Relaxed structures from a DFT study of Te on Sb's site at the Sb core of the 30° Shockley partial in AlSb (F-43m)

They can include metastable forms and reference structures, such as a clean host or a free molecule. Learned potentials proposed many of the starting structures, and made any amorphous part.

The defect in the dipole's cell (Al288Sb287Te, charge -3), relaxed in r2SCAN:
576
Lattice="23.3494 -21.4254 1.0394 22.1577 21.4254 -0.9375 0 0 17.4789" pbc="T T T"
Sb 13.612 10.24 -0.393
Al 16.151 11.126 -0.258
Al 31.304 11.181 -0.33
Sb 18.73 6.679 -0.209
Sb 26.317 6.68 -0.177
Al 21.257 7.564 -0.174
Al 28.831 7.577 -0.236
Sb 21.234 10.24 -0.186
Sb 28.801 10.248 -0.239
Al 23.76 11.133 -0.18
Sb 16.179 13.81 -0.229
Al 26.29 14.71 -0.171
Al 18.79 4.002 -0.14
Al 26.388 4.007 -0.118
Sb 23.767 13.807 -0.139
Al 18.719 14.697 -0.15
Sb 18.78 17.373 -0.055
Sb 26.327 17.378 -0.082
Al 21.32 18.28 -0.024
Sb 13.995 -0.474 0.107
Al 14.114 -3.146 0.252
Al 29.267 -3.119 0.255
Sb 31.911 -7.57 0.429
Al 11.669 -6.739 0.445
Sb 34.459 -3.911 0.42
Al 34.441 -6.618 0.529
Sb 11.646 -4.092 0.464
Sb 9.144 -7.591 0.65
Al 6.684 -3.111 0.822
Al 37.02 -3.064 0.915
Al 4.329 0.441 1.062
Sb 6.8 -0.46 1.167
Sb 44.849 -0.464 1.189
Al 42.366 0.451 1.245
Sb 37.183 -0.402 1.371
Sb 4.634 3.113 1.353
Al 7.238 3.901 1.494
Sb 7.262 6.613 1.541
Al 37.576 4.089 1.619
Sb 37.619 6.75 1.654
Al 9.801 7.517 1.72
Sb 35.068 3.266 1.811
Al 32.588 7.639 1.803
Sb 32.571 10.296 1.827
Al 12.342 11.161 1.767
Sb 10.25 -0.593 1.886
Sb 12.439 3.032 1.869
Sb 14.91 6.668 1.876
Sb 30.096 6.69 1.94
Sb 17.43 10.243 1.939
Al 14.949 3.98 1.964
Al 30.157 4.014 2.005
Sb 22.532 6.676 2.018
Al 17.441 7.561 1.963
Al 25.051 7.568 2.009
Sb 25.021 10.24 2
Al 19.963 11.13 1.996
Al 27.539 11.138 1.956
Sb 19.979 13.808 2.037
Sb 27.536 13.804 1.997
Sb 32.735 -0.451 2.121
Sb 20.081 3.116 2.064
Sb 27.654 3.112 2.071
Al 22.598 4.002 2.079
Al 22.51 14.703 2.056
Sb 22.559 17.377 2.15
Al 25.089 18.288 2.126
Sb 17.744 -0.451 2.215
Sb 25.301 -0.459 2.218
Al 20.239 0.444 2.206
Al 27.809 0.439 2.182
Al 12.65 0.356 2.271
Sb 20.393 -18.294 2.404
Al 22.921 -17.395 2.378
Al 22.991 -6.689 2.446
Sb 15.374 -4.024 2.444
Sb 22.929 -4.015 2.368
Al 17.869 -3.122 2.367
Al 25.449 -3.132 2.379
Sb 22.995 -14.716 2.452
Al 17.975 -13.799 2.506
Al 25.529 -13.832 2.474
Sb 25.551 -11.152 2.493
Sb 17.978 -11.13 2.525
Al 20.496 -10.246 2.482
Sb 20.472 -7.573 2.455
Sb 28.076 -7.597 2.509
Al 15.423 -6.691 2.511
Sb 30.562 -4.015 2.482
Al 33.086 -3.077 2.535
Al 12.939 -10.268 2.632
Al 28.09 -10.281 2.553
Sb 12.924 -7.614 2.621
Al 30.606 -6.696 2.588
Al 10.389 -3.105 2.639
Al 35.047 0.726 2.621
Sb 33.168 -11.201 2.701
Sb 35.712 -7.562 2.746
Al 7.891 -6.707 2.864
Al 38.261 -6.703 2.985
Sb 7.905 -4.06 2.96
Sb 38.317 -4.022 3.076
Al 40.881 -3.144 3.179
Sb 3.05 -0.455 3.229
Al 0.57 0.453 3.303
Sb 41.129 -0.473 3.413
Al 8.338 0.292 3.464
Al 38.638 0.402 3.512
Sb 8.524 3.006 3.701
Sb 38.796 3.104 3.753
Sb 11.082 6.601 3.935
Al 36.364 7.64 3.854
Al 11.084 3.886 3.991
Al 33.867 4.194 4.006
Sb 33.829 6.833 3.995
Al 13.607 7.546 4.036
Sb 13.613 10.246 3.977
Al 31.313 11.162 4.038
Al 28.834 7.581 4.13
Sb 28.802 10.249 4.129
Al 16.15 11.136 4.113
Sb 16.173 13.821 4.145
Sb 16.27 3.11 4.178
Sb 31.425 3.115 4.177
Al 18.789 4.002 4.231
Al 26.384 4.003 4.249
Sb 18.731 6.679 4.161
Sb 26.321 6.677 4.191
Al 21.257 7.564 4.196
Sb 21.234 10.239 4.183
Al 23.759 11.133 4.189
Sb 23.767 13.806 4.23
Al 18.714 14.701 4.225
Al 26.289 14.71 4.197
Al 31.517 0.418 4.33
Sb 23.875 3.11 4.274
Sb 18.77 17.378 4.327
Sb 26.327 17.377 4.285
Sb 21.518 -0.45 4.403
Sb 29.02 -0.46 4.41
Al 16.462 0.437 4.383
Al 24.024 0.436 4.39
Al 21.311 18.283 4.351
Al 21.65 -3.122 4.539
Sb 13.987 -0.467 4.46
Sb 24.169 -18.294 4.555
Al 19.143 -17.398 4.605
Al 26.724 -17.406 4.579
Al 21.737 -13.825 4.643
Sb 24.262 -7.584 4.641
Al 19.202 -6.682 4.637
Sb 19.142 -4.011 4.561
Sb 26.732 -4.029 4.588
Al 14.093 -3.135 4.624
Al 29.255 -3.124 4.632
Sb 19.215 -14.718 4.674
Sb 26.791 -14.724 4.659
Al 29.349 -13.878 4.75
Sb 29.37 -11.18 4.749
Sb 21.754 -11.146 4.665
Al 24.281 -10.261 4.672
Al 16.717 -10.238 4.717
Sb 16.691 -7.572 4.694
Al 26.792 -6.706 4.677
Sb 14.205 -11.128 4.808
Sb 31.915 -7.57 4.797
Al 11.662 -6.721 4.811
Sb 11.622 -4.077 4.799
Sb 34.477 -3.91 4.784
Al 31.904 -10.271 4.861
Al 34.448 -6.619 4.895
Sb 9.148 -7.608 5.017
Al 6.684 -3.113 5.179
Al 35.104 0.727 5.236
Al 37.059 -3.098 5.265
Al 4.323 0.454 5.421
Sb 6.78 -0.458 5.502
Sb 44.809 -0.459 5.578
Al 42.316 0.448 5.648
Sb 37.412 -0.47 5.723
Sb 4.634 3.123 5.72
Al 7.234 3.931 5.857
Sb 7.258 6.635 5.912
Al 37.601 4.091 5.954
Sb 37.628 6.752 6.014
Sb 35.111 3.244 6.135
Al 9.802 7.523 6.086
Al 12.342 11.165 6.137
Sb 10.24 -0.579 6.25
Sb 12.436 3.037 6.23
Sb 14.91 6.669 6.244
Al 32.582 7.649 6.209
Sb 32.57 10.303 6.216
Al 14.946 3.981 6.33
Al 30.148 4.019 6.343
Sb 30.091 6.694 6.31
Al 17.441 7.561 6.331
Sb 17.431 10.242 6.307
Al 27.54 11.138 6.326
Sb 20.083 3.116 6.434
Sb 27.646 3.113 6.44
Sb 22.533 6.676 6.387
Al 25.052 7.567 6.376
Sb 25.021 10.239 6.369
Al 19.964 11.128 6.365
Sb 19.982 13.804 6.404
Sb 27.536 13.804 6.365
Al 22.511 14.702 6.424
Sb 32.953 -0.39 6.475
Al 22.6 4.001 6.45
Sb 22.563 17.376 6.516
Al 25.091 18.289 6.49
Sb 25.272 -0.463 6.601
Sb 17.746 -0.449 6.584
Al 12.647 0.361 6.623
Al 20.242 0.444 6.575
Al 27.768 0.438 6.578
Al 22.914 -17.396 6.748
Sb 22.925 -4.017 6.739
Al 17.864 -3.12 6.736
Sb 20.382 -18.296 6.777
Sb 22.993 -14.716 6.822
Al 25.528 -13.83 6.842
Sb 20.47 -7.573 6.825
Al 22.989 -6.691 6.817
Sb 15.369 -4.021 6.809
Sb 30.587 -3.993 6.847
Al 25.444 -3.134 6.751
Al 17.981 -13.796 6.871
Sb 17.98 -11.128 6.893
Sb 25.553 -11.148 6.861
Al 28.093 -10.275 6.918
Al 20.497 -10.245 6.852
Sb 28.086 -7.588 6.876
Al 15.42 -6.686 6.881
Al 33.117 -3.042 6.892
Al 12.937 -10.258 7.006
Sb 12.919 -7.604 6.987
Al 30.619 -6.68 6.955
Al 10.387 -3.101 6.984
Sb 33.168 -11.196 7.071
Sb 35.709 -7.558 7.119
Al 7.891 -6.707 7.223
Sb 7.904 -4.059 7.319
Al 38.256 -6.698 7.366
Sb 38.3 -4.014 7.473
Al 40.861 -3.132 7.56
Sb 3.057 -0.454 7.588
Al 0.584 0.456 7.661
Sb 41.041 -0.454 7.83
Al 8.272 0.314 7.753
Al 38.541 0.48 7.967
Sb 8.51 3.018 8.059
Sb 38.78 3.156 8.136
Al 36.367 7.62 8.22
Al 11.076 3.884 8.349
Sb 11.079 6.601 8.303
Sb 13.613 10.245 8.346
Al 33.864 4.068 8.35
Sb 33.854 6.738 8.354
Al 13.605 7.545 8.403
Al 31.304 11.182 8.409
Sb 16.268 3.11 8.544
Sb 31.389 3.139 8.536
Sb 18.73 6.68 8.53
Al 28.83 7.577 8.503
Sb 28.801 10.247 8.5
Al 16.152 11.129 8.482
Sb 16.18 13.813 8.511
Al 31.599 0.476 8.617
Sb 23.877 3.109 8.647
Al 18.788 4.002 8.6
Al 26.387 4.006 8.622
Sb 26.317 6.679 8.563
Al 21.257 7.565 8.566
Sb 21.234 10.241 8.553
Al 23.759 11.134 8.559
Sb 23.766 13.807 8.6
Al 18.72 14.698 8.59
Al 26.288 14.711 8.564
Sb 29.093 -0.451 8.745
Al 16.455 0.436 8.748
Sb 18.782 17.375 8.686
Sb 26.324 17.38 8.654
Al 21.322 18.282 8.717
Sb 13.976 -0.464 8.825
Sb 21.507 -0.453 8.779
Al 24.009 0.436 8.771
Sb 24.17 -18.291 8.921
Al 26.72 -17.4 8.943
Sb 19.137 -4.014 8.929
Al 21.645 -3.125 8.91
Al 19.144 -17.391 8.982
Sb 19.214 -14.712 9.046
Sb 26.79 -14.719 9.027
Al 21.738 -13.823 9.014
Sb 21.757 -11.144 9.035
Al 24.284 -10.259 9.042
Sb 24.267 -7.581 9.01
Al 19.198 -6.685 9.007
Al 26.798 -6.702 9.044
Sb 26.741 -4.023 8.954
Al 14.09 -3.131 8.989
Al 29.267 -3.12 8.994
Al 29.344 -13.862 9.117
Sb 29.367 -11.169 9.119
Al 16.712 -10.246 9.086
Sb 16.686 -7.578 9.062
Sb 14.199 -11.142 9.175
Al 31.904 -10.269 9.23
Sb 31.912 -7.568 9.168
Al 11.659 -6.71 9.177
Sb 11.616 -4.065 9.16
Sb 34.46 -3.91 9.159
Al 34.442 -6.617 9.268
Sb 9.143 -7.593 9.385
Al 6.685 -3.122 9.541
Al 37.021 -3.063 9.655
Sb 6.759 -0.457 9.825
Al 4.302 0.459 9.791
Sb 44.854 -0.463 9.939
Al 42.37 0.45 9.991
Sb 37.184 -0.401 10.111
Sb 4.625 3.127 10.087
Al 7.219 3.95 10.208
Sb 7.253 6.649 10.277
Al 37.577 4.088 10.359
Sb 37.62 6.75 10.393
Al 9.801 7.523 10.454
Al 32.588 7.64 10.543
Al 12.343 11.164 10.507
Sb 12.434 3.041 10.591
Sb 35.068 3.266 10.551
Sb 14.91 6.67 10.613
Sb 32.571 10.297 10.566
Sb 10.238 -0.58 10.673
Al 14.947 3.982 10.697
Al 30.158 4.014 10.745
Sb 30.097 6.69 10.679
Al 17.441 7.562 10.701
Al 25.05 7.567 10.748
Sb 17.431 10.244 10.679
Sb 25.021 10.239 10.739
Al 19.963 11.131 10.736
Al 27.539 11.137 10.694
Sb 27.534 13.804 10.733
Sb 20.08 3.115 10.803
Sb 27.654 3.112 10.81
Al 22.597 4.001 10.819
Sb 22.531 6.675 10.758
Sb 19.981 13.809 10.777
Al 22.512 14.705 10.796
Sb 32.735 -0.451 10.86
Al 20.233 0.442 10.948
Al 27.809 0.438 10.921
Sb 22.563 17.38 10.891
Al 25.095 18.291 10.863
Sb 17.735 -0.451 10.954
Sb 25.302 -0.46 10.957
Al 12.64 0.37 10.987
Sb 20.394 -18.294 11.145
Al 22.921 -17.394 11.118
Sb 22.93 -4.016 11.106
Al 17.863 -3.122 11.106
Al 25.45 -3.133 11.118
Sb 22.995 -14.716 11.193
Al 17.976 -13.799 11.245
Al 25.53 -13.831 11.213
Sb 25.551 -11.151 11.233
Al 20.497 -10.246 11.221
Sb 20.472 -7.574 11.193
Sb 28.076 -7.596 11.249
Al 15.419 -6.689 11.249
Al 22.992 -6.69 11.186
Sb 15.366 -4.024 11.173
Sb 30.562 -4.015 11.222
Sb 17.979 -11.13 11.263
Al 28.09 -10.279 11.293
Al 30.606 -6.695 11.328
Al 10.381 -3.106 11.349
Al 33.086 -3.076 11.274
Sb 33.169 -11.195 11.441
Al 12.936 -10.257 11.37
Sb 12.915 -7.6 11.353
Al 35.047 0.727 11.359
Sb 35.713 -7.559 11.486
Al 7.888 -6.711 11.594
Al 38.262 -6.702 11.725
Sb 7.903 -4.063 11.686
Sb 38.318 -4.021 11.816
Al 40.882 -3.144 11.92
Sb 3.073 -0.452 11.983
Al 8.192 0.355 12.027
Al 0.586 0.452 12.053
Sb 41.129 -0.473 12.157
Al 38.638 0.402 12.253
Sb 8.494 3.037 12.408
Sb 38.797 3.104 12.493
Al 36.364 7.641 12.591
Al 11.068 3.881 12.704
Al 33.867 4.194 12.746
Sb 11.076 6.597 12.673
Sb 33.829 6.833 12.735
Sb 13.612 10.242 12.717
Al 13.604 7.541 12.773
Al 31.313 11.161 12.777
Sb 16.267 3.107 12.913
Sb 31.426 3.115 12.916
Sb 18.729 6.677 12.9
Sb 26.322 6.678 12.93
Al 21.256 7.564 12.936
Al 28.834 7.582 12.87
Sb 21.235 10.24 12.922
Sb 28.802 10.251 12.868
Al 16.149 11.133 12.853
Al 23.76 11.134 12.929
Sb 16.173 13.82 12.885
Al 26.294 14.71 12.935
Sb 23.875 3.109 13.013
Al 18.789 4 12.97
Al 26.384 4.003 12.989
Sb 23.77 13.808 12.97
Al 18.714 14.7 12.965
Sb 26.332 17.381 13.025
Sb 21.52 -0.451 13.141
Sb 29.021 -0.46 13.149
Al 16.461 0.435 13.125
Al 24.025 0.436 13.129
Al 31.518 0.418 13.069
Sb 18.771 17.378 13.067
Al 21.313 18.283 13.091
Sb 13.978 -0.479 13.181
Sb 24.169 -18.293 13.296
Al 19.144 -17.398 13.346
Al 26.721 -17.403 13.318
Sb 19.142 -4.012 13.296
Sb 26.733 -4.03 13.327
Al 21.651 -3.123 13.277
Sb 19.216 -14.718 13.414
Sb 26.79 -14.721 13.401
Al 21.738 -13.825 13.384
Sb 21.755 -11.147 13.405
Al 24.282 -10.262 13.413
Sb 16.691 -7.574 13.429
Sb 24.263 -7.585 13.381
Al 19.203 -6.683 13.375
Al 26.793 -6.707 13.418
Al 14.104 -3.146 13.363
Al 29.255 -3.124 13.371
Al 29.345 -13.868 13.494
Sb 29.368 -11.173 13.493
Sb 14.204 -11.127 13.542
Al 16.718 -10.24 13.455
Sb 31.915 -7.569 13.538
Sb 11.621 -4.074 13.518
Sb 34.476 -3.91 13.524
Al 31.905 -10.27 13.602
Al 11.659 -6.726 13.553
Al 34.447 -6.618 13.635
Sb 9.144 -7.606 13.753
Al 6.692 -3.118 13.902
Al 37.058 -3.099 14.004
Al 35.102 0.727 13.975
Sb 6.84 -0.454 14.202
Al 4.361 0.45 14.177
Sb 44.815 -0.46 14.322
Al 42.32 0.448 14.39
Sb 37.409 -0.47 14.462
Sb 4.635 3.123 14.461
Al 7.228 3.937 14.587
Al 37.601 4.091 14.692
Sb 7.258 6.637 14.654
Sb 37.628 6.752 14.751
Al 9.802 7.52 14.827
Sb 35.111 3.244 14.874
Al 32.582 7.649 14.948
Al 12.342 11.163 14.877
Sb 12.416 3.032 14.966
Sb 14.902 6.658 14.983
Sb 30.091 6.695 15.049
Sb 17.428 10.236 15.046
Sb 32.569 10.304 14.955
Al 14.946 3.968 15.068
Al 30.148 4.019 15.082
Sb 22.534 6.677 15.126
Al 17.436 7.554 15.07
Al 25.054 7.569 15.115
Sb 25.024 10.242 15.109
Al 19.962 11.125 15.105
Al 27.543 11.14 15.066
Sb 19.982 13.802 15.143
Sb 27.539 13.809 15.106
Te 10.325 -0.651 15.185
Sb 32.952 -0.39 15.214
Sb 20.084 3.116 15.173
Sb 27.646 3.113 15.179
Al 22.602 4.002 15.189
Al 22.512 14.7 15.164
Al 25.096 18.286 15.233
Sb 17.751 -0.452 15.32
Sb 25.274 -0.463 15.339
Al 20.247 0.444 15.312
Al 27.769 0.439 15.317
Sb 22.566 17.374 15.255
Al 12.748 0.385 15.377
Sb 20.384 -18.296 15.518
Al 22.916 -17.396 15.491
Sb 15.377 -4.029 15.546
Sb 22.926 -4.018 15.477
Al 17.872 -3.123 15.474
Al 25.444 -3.135 15.49
Sb 22.993 -14.717 15.563
Al 17.981 -13.797 15.61
Al 25.529 -13.83 15.585
Sb 17.98 -11.128 15.632
Sb 25.553 -11.149 15.603
Al 20.498 -10.246 15.591
Sb 20.471 -7.574 15.563
Sb 28.086 -7.589 15.619
Al 15.425 -6.695 15.62
Al 22.99 -6.691 15.556
Sb 30.587 -3.993 15.587
Al 33.117 -3.041 15.632
Al 12.938 -10.264 15.743
Al 28.093 -10.276 15.664
Sb 12.923 -7.609 15.724
Al 30.618 -6.68 15.695
Sb 33.168 -11.199 15.811
Al 10.417 -3.242 15.76
Sb 35.708 -7.56 15.859
Al 7.897 -6.71 15.964
Al 38.255 -6.699 16.106
Sb 7.894 -4.05 16.063
Sb 38.299 -4.016 16.212
Al 40.86 -3.133 16.299
Sb 3.078 -0.459 16.332
Al 0.6 0.454 16.4
Al 8.185 0.321 16.506
Sb 41.037 -0.454 16.566
Al 38.538 0.481 16.705
Sb 8.525 3.005 16.783
Sb 38.779 3.157 16.875
Sb 11.078 6.594 17.044
Al 36.367 7.617 16.958
Al 11.09 3.878 17.11
Al 33.863 4.068 17.089
Sb 33.853 6.737 17.093
Al 13.605 7.539 17.146
Sb 16.268 3.109 17.286
Sb 31.388 3.139 17.275
Al 31.599 0.476 17.357
Sb 23.878 3.11 17.386
Sb 21.511 -0.453 17.517
Sb 29.092 -0.451 17.485
Al 16.475 0.438 17.488
Al 24.012 0.437 17.509
Al 21.648 -3.125 17.649
Sb 24.175 -18.293 17.662
Al 19.143 -17.39 17.721
Al 26.727 -17.405 17.691
Sb 24.266 -7.581 17.75
Al 19.2 -6.686 17.745
Sb 19.14 -4.015 17.669
Sb 26.741 -4.022 17.694
Sb 19.213 -14.711 17.786
Sb 26.793 -14.724 17.77
Al 21.737 -13.822 17.754
Sb 21.756 -11.144 17.775
Al 24.283 -10.259 17.782
Al 16.714 -10.248 17.825
Sb 16.689 -7.581 17.802
Al 26.797 -6.701 17.785
Al 29.348 -13.875 17.868
Sb 29.368 -11.178 17.863
Sb 14.201 -11.146 17.913
Al 31.903 -10.271 17.971
